First-principles data

We ran GGA-PBEsol on Hf2Zr2C3N [R-3m] and found that its a is 3.265 angstrom and its cell length c is 31.97 angstrom.
We ran GGA-PBE on the (001) facet of W2MoSi6 [No. 21] (6.6 Å thin film) (remark: doubtful: it includes the strain energy of another functional's geometry) and found that its surface energy per unit area is 2.1 J/m^2.
We ran LDA on a substitutional Co impurity at the Cu site in Cu3Sn [No. 194] (dopant: Co, 8.33%) (remark: doubtful) and found that its net spin magnetisation per cell is 0.456 Bohr magnetons and its maximum spin magnetic moment on a single atom is 0.410 Bohr magnetons.
When a neutral Ti antisite on the Al site (site 1 of 8) in Ti3MoAl8 [No. 44] (relative to the pure elements, supercell of 24 atoms) is calculated with GGA-PBEsol, the defect formation energy is 0.1 eV.